Calculated properties

crystal	case	theory	remark	C_Q (e²qQ/h) of ⁷¹Ga [MHz]
amorphous InGaZnO4 of low density (4.75 g/cm³)	Ga atom (bonded to 4 O at 1.81 to 1.91 Å) (the lower in coupling of 2 such), defect-free, quenched sample 1	HSE06 on r²SCAN geometries	such values missed their lab check; a learned potential made the glass	-21.9